Calculated properties

PET-OMat-S (machine-learned potential) gives Pb2HgTe3 (space group P-3m1) a formation enthalpy of -0.25 eV atom⁻¹. SevenNet-l3i5 (machine-learned potential) gives rutile-type iridium oxide a formation enthalpy of -0.78 eV atom⁻¹. As measured, it has a formation enthalpy of -241.5 kJ/mol (298 K). PBEsol predicts that HfTi3C4 (space group Pm-3m) has a formation enthalpy of -0.89 eV atom⁻¹. PBE gives CsO3Br (space group R3m) (remark: doubtful: it includes the strain energy of another functional's geometry) a formation enthalpy of -0.57 eV atom⁻¹. Measurements on CsO3Br (R3m) find a formation enthalpy of -89.82 kcal/mol (298 K). SevenNet-l3i5 (machine-learned potential) predicts that VNb2CN2 (space group P-6m2) has a formation enthalpy of -0.62 eV atom⁻¹. LDA gives B4PN3 (space group P-43m) a formation enthalpy of -0.86 eV atom⁻¹. r2SCAN predicts that Ir2B (iridium boride) (space group Fm-3m) has a formation enthalpy of 0.06 eV atom⁻¹. PET-OMAD-S (machine-learned potential) predicts that the Sc-Ag-Sn compound ScAgSn (space group F-43m) has a formation enthalpy of -0.51 eV atom⁻¹. PW91 predicts that MAX-phase Ti2AlN (remark: doubtful: it includes the strain energy of another functional's geometry) has a formation enthalpy of -1.18 eV atom⁻¹. PBE gives TaN (space group P63/mmc) a formation enthalpy of -1.06 eV atom⁻¹. Experimentally, TaN (hexagonal) has a formation enthalpy of -252.5 kJ/mol, or -1.308 eV/atom. rVV10 gives PdRuGe (palladium ruthenium germanide) (space group F-43m) a formation enthalpy of -0.06 eV atom⁻¹. MS2 gives TiNbC2 (space group R-3m) (remark: doubtful: it includes the strain energy of another functional's geometry) a formation enthalpy of -0.77 eV atom⁻¹. PET-MAD-S 1.6 (machine-learned potential) gives Mo2RhPt (space group P4mm) a formation enthalpy of -0.10 eV atom⁻¹. PET-OMAD-S (machine-learned potential) predicts that ordered Mg3Sb0.5As1.5 (space group Cm) has a formation enthalpy of -0.54 eV atom⁻¹. PBE gives BaGa2H2 (barium gallium hydride) (space group P-3m1) a formation enthalpy of -0.42 eV atom⁻¹. PET-OMat-S (machine-learned potential) gives Ti2VCN2 (space group P3m1) a formation enthalpy of -1.30 eV atom⁻¹.